| formula | system | theory | remark | ¹⁷O C_Q [MHz] |
|---|---|---|---|---|
| non-crystalline InGaZnO$_4$ formed by cooling at 270 kelvin per picosecond | O atom (bonded to 4 Zn at 1.89 to 2.10 Å), undefected host, quenched structure no. 6 | r2SCAN with semicore states | such values missed their lab check; a learned potential made the glass | -1.60 |